HSE06-D3(BJ)//r²SCAN+rVV10 gives the reaction Si-H* + BCl3 → Si-BCl2* + HCl on Si(110), with one H on each top Si atom (1.25 nm² cell) (remark: not checked against measurements) a reaction energy from the separated reactants to the adsorbed products of 0.51 eV, a reaction energy from the separated reactants to the separated products of 0.69 eV and a reaction energy for desorption of the gaseous product of 0.19 eV. rev-vdW-DF2//r²SCAN+rVV10 predicts that the reaction SiMe3(NEt2) → C7H18NSi* + H* (by C-H scission, on the surface's metal atoms; SiMe3(NEt2) = (diethylamino)trimethylsilane) on clean (100) surface of TiN (lateral cell area: 1.16 nm²) (remark: not checked against measurements) has an energy change from isolated reactants to adsorbed products, surface annealed of 0.18 eV. r²SCAN+rVV10//rev-vdW-DF2 predicts that the reaction CNC(CH3)NCHO* + O* → CNC(CH3)NCO* + OH* on Ir(111) (remark: not checked against measurements) has an energy of reaction with all species adsorbed separately of 0.06 eV. optB88-vdW//rev-vdW-DF2 predicts that WO2F* → WO2* + F* on the Si-terminated tetragonal WSi2(112) surface (remark: this method puts whole depositions too far uphill; the surface itself rearranges) has an energy of reaction with all species adsorbed separately of -0.50 eV.